Compound  Case  Theory  Remark  Segregation energy from the same defect in bulk TiSi2 (negative if bound) [eV]
diffusion of the interstitial O along the coincidence interface of C54 TiSi2(001) with Ru(0001)  matched at 1:3 surface cells, rotated by 29.9°, Ru strained by 2% and 1.4%, with a the shortest axis and c the longest  RPBE  the same calculation in r2SCAN missed its lab check; an idealized interface  -0.56